DFT results

DD-PBE0 on HSE06 geometries run on Si, Zn–Ga defect pair (ZnSi–GaSi), charge 0, spin 1/2, about Cs symmetry, nucleus: Si with 4 Si at 2.35 to 2.36 Å, 2.35 Å from the atom with the most spin, mean of 2 alike (remark: probably depends on the cell's size; the isotropic part lacks core polarization) finished: isotropic ²⁹Si hyperfine coupling a = -1.07 MHz, axial ²⁹Si hyperfine coupling b (A∥ = a + 2b) = -3.66 MHz
DD-PBE0 on HSE06 geometries run on 4H-SiC, O–Cl defect pair (O_i–Cl_C), 4H polytype, charge 0, spin 1/2, on the quasi-cubic site of C, about Cs symmetry, nucleus: Si with 4 C at 1.90 to 1.91 Å, 3.38 Å from the atom with the most spin (remark: the isotropic part lacks core polarization) finished: isotropic ²⁹Si hyperfine coupling a = -54.3 MHz, axial ²⁹Si hyperfine coupling b (A∥ = a + 2b) = -2.22 MHz